Calculated properties

vacuum-separated ZrO2 (101) slab containing 5 cation planes and constructed from the tetragonal structure (space group P42/nmc), orientation given for a 3.6 × 3.6 × 5.2 Å bulk cell, each surface carrying 5 adsorbed H2O per 45 Å² / r2SCAN+rVV10 (remark: not checked against measurements; some molecules are loosely bound and turn easily; sensitive to the arrangement of H) / average nearest-neighbour bond length in cation plane 1 starting from the higher-vacuum-level face 2.131 Å / average nearest-neighbour bond length in cation plane 2 starting from the higher-vacuum-level face 2.153 Å / average nearest-neighbour bond length in cation plane 3 starting from the higher-vacuum-level face 2.153 Å / average nearest-neighbour bond length in cation plane 4 starting from the higher-vacuum-level face 2.152 Å / average nearest-neighbour bond length in cation plane 5 starting from the higher-vacuum-level face 2.132 Å
amorphous In-Ga-Zn oxide (In:Ga:Zn = 1:2:1), O atom (bonded to 2 In and 1 Ga; 3.76 Å from the defect) at an O vacancy holding one H (charge +1; as H on metal; the missing O was bonded to 1 In, 1 Ga and 1 Zn; nearest metals Ga at 1.8 Å, In at 2.1 Å, Zn at 2.5 Å, Ga at 2.8 Å and Zn at 3.4 Å) / LAK on r2SCAN geometries (remark: such values missed their lab check; a learned potential made the glass) / NQCC C_Q for ¹⁷O 5.17 MHz
L12 LaSn3 (space group Pm-3m), averaged over orientations, single crystal with fully diffuse surfaces / RPBE + a Boltzmann size-effect model (remark: not checked against measurements; its bulk resistivity comes from a calculation that missed its lab check; the lattice has imaginary phonons at 295 K in one or more functionals) / line resistivity at 295 K (5 nm CD, aspect ratio 1) 43.7 μΩ·cm / line resistivity at 295 K (10 nm CD, aspect ratio 1) 33.5 μΩ·cm / line resistivity at 295 K (20 nm CD, aspect ratio 1) 28.6 μΩ·cm / line resistivity at 295 K (50 nm CD, aspect ratio 1) 25.8 μΩ·cm
β-Ga2O3 (space group C2/m), Ag on Ga's site, on the Ga site with 6 O neighbours at a mean 2.00 Å, net spin 0 μB at charge +2 and 1 μB at charge +1 / DD-r2SCAN (remark: a lower electronic state was found; the host also self-traps holes; such values missed their lab check) / E_opt (vertical), hole photoionization to the valence band from charge +2 1.86 eV
aqueous cleavage of the Si-N bond of SiH-NH at a corner of the cage Si4(NH)6, whose other corners bear H (a cluster model of silicon nitride) by water, microsolvated by 3 additional waters, in pure water, associative channel / LC-ωPBE-D3(BJ)/SMD//B3LYP-D4 (remark: this method missed its lab check; ωB97M-V's Si-N barriers are far below those from measured etch rates) / activation free energy at 25 °C (largest rise from the reactants or any earlier minimum) 76.5 kJ mol⁻¹ / decadic logarithm of the Eyring–Polanyi rate per bond in s⁻¹ at 25 °C in neat water -0.6
TiN (space group Fm-3m), Cu migration by the vacancy mechanism, on Ti's site, paired with a vacancy of Ti / optB86b-vdW on r2SCAN geometries (remark: not checked against measurements) / binding energy of the solute–vacancy pair (positive values mean binding) -0.01 eV
bare ruthenium(0001), tetraisopropoxohafnium adsorbed, surface cell area 1.57 nm² / r2SCAN+rVV10 / Δμz of the cell on adsorption, with z along the outward normal and positive meaning positive end outward 1.16 e Å / adsorption-induced change in work function, ΔW -1.35 eV / ZPE correction to E_ads -0.08 eV / entropy change upon adsorption within the harmonic approximation, T = 250 °C, p = 1 bar -277 J/(mol K)
α-cristobalite SiO2(101) surface with 4.9 single silanols/nm², etch step (*O)3Si(OH) + H2O(g) + NH3(g) → (*O)2Si(OH)2 + *OH + NH3(g) (H2O breaking the Si-O back bond, with NH3 as the proton's relay), cell area 1.63 nm² / HSE06-D3(BJ)//r2SCAN+rVV10 with a ωB97M-V cluster correction (remark: not checked against measurements) / E(slab with both reactants co-adsorbed) − E(slab) − ΣE(isolated molecules) -1.23 eV / net energy change from isolated reactants to isolated products 0.24 eV / reaction energy from separated reactants to adsorbed products -0.33 eV
single gas-phase pair of neutral Sc and Rb atoms, lowest of the calculated electronic states / scalar-relativistic r2SCAN / energy difference ΔE between the second-lowest and lowest electronic configurations found at a separation of 1.6 Å 0.01 eV / energy difference ΔE between the second-lowest and lowest electronic configurations found at a separation of 1.8 Å 0.17 eV / energy difference ΔE between the second-lowest and lowest electronic configurations found at a separation of 2 Å 0.31 eV / energy difference ΔE between the second-lowest and lowest electronic configurations found at a separation of 2.2 Å 0.41 eV / energy difference ΔE between the second-lowest and lowest electronic configurations found at a separation of 2.4 Å 0.42 eV / energy difference ΔE between the second-lowest and lowest electronic configurations found at a separation of 2.6 Å 0.38 eV
Cl on O's site in amorphous In-Ga-Zn oxide (In:Ga:Zn = 5:1:6), Fermi level at the conduction band minimum, against ½Cl2 and ½O2 / DD-PBE0 (remark: a learned potential made the glass; not checked against measurements; the sites that gave a value needn't be typical; some sites trap no further electrons; some of its traps are shallow in r2SCAN, and may ionise in a larger cell) / σ(E_f) over sites, q = -1 0.66 eV
fluorinated bixbyite In2O3(111), with 3.4 F per nm², reaction In(NMe2)2* + F* + HNMe2(g) → In(NMe2)3* + HF(g) at a top In atom (originally bonded to 3 O and 3 F), 1.78 nm² cell / HSE06-D3(BJ)//r2SCAN+rVV10 (remark: not checked against measurements; a state may be metastable) / ΔE_uptake of the ligand 1.32 eV
fragmentation of a free BO molecule into the B⁻ anion and atomic oxygen upon electron capture / B2GP-PLYP-D3(BJ)//ωB97X-D3(BJ) (remark: not checked against measurements) / minimum energy thermochemically required for the reaction at 0 K 8.09 eV
IrAl (space group Pm-3m), free-standing 1.06 nm thick (110) film, 5 atomic layers, with 7.9 O atoms/nm² adsorbed in an ordered layer on the top face, 300 K, current along [001] / PBEsol + non-self-consistent spin-orbit coupling on rescaled r2SCAN geometries (remark: not checked against measurements) / ballistic conductance per unit width at E − EF = -0.2 eV 9.80 G₀/nm / ballistic conductance per unit width at E − EF = -0.1 eV 9.85 G₀/nm / ballistic conductance per unit width at E − EF = +0.1 eV 9.76 G₀/nm / ballistic conductance per unit width at E − EF = +0.2 eV 9.43 G₀/nm
alpha-Al2O3 (space group R-3c, #167), Mg substitutional on Al complexed with interstitial H, charge +2, spin 1, about C1 symmetry, nucleus: H with 1 O at 0.99 Å, part of the defect, 2.9 Å from the atom with the most spin / r2SCAN on HSE06 geometries / ¹H isotropic hyperfine coupling constant -0.36 MHz / T(¹H) (A∥ = A_iso + 2T) 2.01 MHz / integrated spin magnetization in the atom's Voronoi volume 0.000 electrons
β-Si3N4(0001) surface with OH and NH densities of 6.0 and 6.0 nm⁻², respectively, reaction O-H* + Mo(MeCp)(CO)2(NO) → O-Mo(CO)2(NO)* + MeCpH (Mo(MeCp)(CO)2(NO) = dicarbonyl(methylcyclopentadienyl)(nitrosyl)molybdenum), surface cell area 1.50 nm², p = 10 Pa / transition-state theory on optB88-vdW//r2SCAN+rVV10 (remark: r2SCAN+rVV10 missed its lab check on sticking probabilities; a higher saddle may lie on the way; an unconfirmed saddle; the slab has a lower form) / log10 of the net rate per site in s⁻¹ at 150 °C, ignoring competing reactions -8.7 / log10 of the net rate per site in s⁻¹ at 250 °C, ignoring competing reactions -7.4 / log10 of the net rate per site in s⁻¹ at 350 °C, ignoring competing reactions -6.5 / log10 of the net rate per site in s⁻¹ at 450 °C, ignoring competing reactions -5.8
MoF5* + H* → MoF4* + HF* on Si-terminated tetragonal MoSi2(112) / optB88-vdW//rev-vdW-DF2 (remark: the same calculation in rev-vdW-DF2 missed its lab check; only an estimate, as no saddle converged; further bonds break past the saddle) / activation energy relative to the separately adsorbed reactants 1.71 eV
one H atom captured in an O vacancy in a-InGaZnO_x (In:Ga:Zn = 2:1:1) / HISS (remark: a learned potential made the glass; not checked against measurements) / inter-site standard deviation of the lowest single-step barrier, metal-bound H to hydroxyl, charge +1 0.35 eV / standard deviation of the minimum single-jump activation energy across sites (H hopping among metals, charge +1) 0.62 eV
gas-phase oxidative addition Ir(C2H4)(acac) + HCl → IrH(C2H4)(acac)Cl, acac: acetylacetonate / ωB97M-V//ωB97X-D3(BJ) (remark: this method missed its lab check on transition metals' reaction enthalpies) / molar reaction enthalpy ΔrH at T = 298 K -196.3 kJ mol⁻¹ / Gibbs free energy change for the reaction at 100 °C and 1 bar -141.1 kJ mol⁻¹ / Gibbs free energy change for the reaction at 200 °C and 1 bar -126.2 kJ mol⁻¹ / Gibbs free energy change for the reaction at 300 °C and 1 bar -111.3 kJ mol⁻¹ / Gibbs free energy change for the reaction at 400 °C and 1 bar -96.6 kJ mol⁻¹
gaseous Mo(NtBu)(NH2), name: amido(tert-butylimido)molybdenum / binary-encounter-Bethe (BEB) theory on Hartree-Fock orbitals with an ωB97M-V threshold (remark: not checked against measurements; Hartree-Fock's electronic state may differ from DFT's) / Maxwellian-averaged ionization rate coefficient at an electron temperature of 2 eV 8.6e-16 m³/s / Maxwellian-averaged ionization rate coefficient at an electron temperature of 3 eV 5.3e-15 m³/s / Maxwellian-averaged ionization rate coefficient at an electron temperature of 5 eV 3e-14 m³/s / Maxwellian-averaged ionization rate coefficient at an electron temperature of 10 eV 1.4e-13 m³/s
a shorted capacitor of wurtzite AlN (0001) between Cr(110) electrodes, 8 cation planes thick, bcc Cr strained to fit the film, abrupt single-domain model / PBEsol on r2SCAN+rVV10 geometries (remark: the same calculation in r2SCAN+rVV10 missed its lab check; includes any change in the interface's bonding) / electron barrier change ΔΦn upon polarization switching (away from the electrode minus toward it) -0.75 eV
third intermediate in the aqueous cleavage of the Si-O bond of Si(OSiH3)3-OH (a cluster model of SiO2) by HF with HCl, 3 further explicit waters, etchant at 1 mol/L, its parts already together, associative path; at this point: adduct / ωB97M-V/SMD//B3LYP-D4 / Si–O(leaving group) Wiberg bond index 0.59 / IAO atomic charge at the Si centre 1.94 e / partial charge on the leaving oxygen from intrinsic atomic orbital analysis -0.73 e / WBI of the newly formed Si–F bond 0.52
a free-standing (001) film of 6 cation layers cut from polar orthorhombic (Pca21) Hf0.5Zr0.5O2, polar axis c, Hf and Zr in alternate planes, with 2 × (O replaced by NH) on each face per 26 Å² cell, faces named by its polarization as cut / r2SCAN+rVV10 (remark: not checked against measurements; the film left that phase as it relaxed, and what it became depends on the search; sensitive to the arrangement of H; the k-mesh can miss a band edge) / ionization potential (IP) on the positive-polarization side 5.46 eV / ionization energy (IE) at the face with negative polarization charge 5.46 eV / electron affinity (EA) on the face with positive polarisation charge 1.84 eV / electron affinity of the negative polar surface 1.84 eV / computed band gap (counting any surface states) 3.62 eV
perovskite LaScO3, (111) film at -2% biaxial strain, space group P21/c, pseudocubic axes a ≤ b ≤ c, single domain at 0 K and fixed strain / PBEsol (remark: not checked against measurements) / orientationally averaged static dielectric constant 28.8 / total (electronic + ionic) out-of-plane dielectric constant 29.5 / static dielectric constant along a 28.7 / zero-frequency dielectric constant for E ∥ b 28.8 / εc(0) 28.8
Lu-substituted polar orthorhombic Hf0.5Zr0.5O2 with Lu on 6.25% of cation sites and 1.56% of the O sites vacant to compensate it, coherently strained (001) film, -2% biaxial, disorder represented by one Hf15Zr15Lu2O63 quasirandom cell, single ferroelectric domain, 1-axis long, 3-axis parallel to the fluorite-referenced polarization / LDA (remark: not checked against measurements) / elastic stiffness constant C44 87 GPa / elastic stiffness constant C55 94 GPa / elastic stiffness constant C66 137 GPa